| Crystal | Case | Method | Remark | Result |
|---|---|---|---|---|
| bare rutile TiO2(110) | ordered monolayer of the thiol C12H10S (R-SH → RS* + H*, R = biphenyl-4-yl, H* on a surface anion) | optB88-vdW on rev-vdW-DF2 geometries | not checked against measurements; sensitive to the slab's thickness; a small difference, which magnifies errors | incremental reaction energy per added molecule (2.61 → 3.49 nm⁻², negative if exothermic) -1.2 eV |
| unmodified aluminum (111) | ordered monolayer of the phosphonic acid C7H9O3P (R-PO(OH)2 → RPO3H* + ½ H2, R = benzyl) | BEEF-vdW on rev-vdW-DF2 geometries | not checked against measurements; a thicker slab binds a little more weakly; a small difference, which magnifies errors | incremental reaction energy per added molecule (3.63 → 4.15 nm⁻², negative if exothermic) -1.6 eV; incremental reaction energy per added molecule (4.15 → 4.84 nm⁻², negative if exothermic) -0.3 eV |